DFT results

* CoIrTi$_{4}$ (P4/mmm), substitutional Hf on the Ti site (HfTi) (next to 4 Co, 1 Ir and 9 Ti), 1 of 16 replaced: HSE06 ΔE$_{sub}$ 0.33 eV
* CrCsP$_{2}$S$_{7}$ (C2), substitutional As on the S site (AsS) (site 1 of 4), 1 of 28 replaced: r2SCAN+rVV10 (remark: doubtful: the run may have ended in a false, metastable or unconverged electronic or spin state) ΔE$_{sub}$ 1.79 eV
* langasite-type Sr$_{3}$Fe$_{3}$Si$_{2}$NbO$_{14}$, substitutional Sb on the Si site (SbSi), 1 of 6 replaced: LDA (remark: not the ground state; doubtful: it includes the strain energy of another functional's geometry) ΔE$_{sub}$ 6.46 eV
* MgAg2InF7 (Imma), Al substituting for In, 1 in 4: HSE06 (remark: doubtful: it includes the strain energy of another functional's geometry) ΔE$_{sub}$ -4.34 eV
* Cd$_{7}$S$_{6}$Se (P1), substitutional Zn on the Cd site (ZnCd) (site 4 of 7), 1 of 14 replaced: PET-OMAD-S (machine-learned potential) ΔE$_{sub}$ -0.28 eV
* HfSi2 (C2/c), Pd substituting for Si (next to 4 Hf and 4 Si), 1 in 20: PBEsol ΔE$_{sub}$ -0.43 eV
* Ni$_{4}$Ti$_{3}$ (R$\bar{3}$), substitutional Ta on the Ni site (TaNi) (14-fold site), 1 of 16 replaced: r2SCAN ΔE$_{sub}$ 1.45 eV
* GaAu$_{4}$La$_{2}$Si$_{3}$ (P$\bar{4}$m2), substitutional Ge on the Si site (GeSi) (4-fold site), 1 of 12 replaced: r2SCAN ΔE$_{sub}$ -0.04 eV